Simulation summary

r2SCAN with HSE06 band edges run on crystalline Ti3MoC4 on amorphous HfSiO4 with 7 O/nm² between them (remark: a learned potential made the glass; doubtful) finished: E_F − E_v at the interface = 4.44 eV
r2SCAN with HSE06 band edges run on crystalline Ir3Pd on amorphous ZrO2 (remark: a learned potential made the glass; doubtful) finished: E_F − E_v at the interface = 3.084 eV
r2SCAN with hybrid band edges run on a-Pr0.7Ga0.3O1.5 on top of GaN (remark: a learned potential made the glass; 4f levels left out) finished: valence band offset (VBO, hole barrier) = 0.628 eV
r2SCAN with HSE06 band edges run on a-Al2O3 with a Ta3Al metal gate (remark: a learned potential made the glass; doubtful) finished: E_F − E_v at the interface = 4.639 eV